Simulation summary

We ran DFT (r2SCAN) on NbMo4Si (space group Amm2) (uniaxial [001] strain of -1%) (remark: without LO-TO splitting) and found that its highest phonon wavenumber at q = 0 (without LO–TO splitting) is 304 cm⁻¹.
We ran DFT-PBEsol on Sr4Ga6O12Te (space group I-43m) (with the lattice vectors of Sr4Al6O12Te) and found that its calculated band-gap energy is 2.3 eV.
When ordered YCuGe0.5Sn0.5 (space group P-6m2) (with the lattice vectors of La2Cu2GeSn) is calculated with DFT-PBEsol (remark: without LO-TO splitting), the highest phonon wavenumber at q = 0 (without LO–TO splitting) is 208 cm⁻¹.
When L12 TiAl3 (space group Pm-3m) (-0.5% uniaxial strain along [110]) is calculated with hybrid DFT (HSE06), the calculated band-gap energy is 0.0 eV. In the lab, unstrained TiAl3 (phase not stated) shows a band gap of 0 eV (metallic, no gap).
When CsSbCl6 (space group R-3) is calculated with DFT (LDA) (remark: without LO-TO splitting), the highest phonon wavenumber at q = 0 (without LO–TO splitting) is 317 cm⁻¹.
When CaRhN (space group P42/mmc) is calculated with HISS, the lowest ω_opt(Γ) (< 0 if imaginary) is 98.34 cm⁻¹.
When Mn2Mo (space group Fmmm) is calculated with r2SCAN+rVV10 (remark: doubtful), the magnetic moment is 1.6 μ_B/atom.
We ran DFT (r2SCAN) on PdAl2 (space group Fm-3m) and found that its average volume per atom is 17 Å3/atom.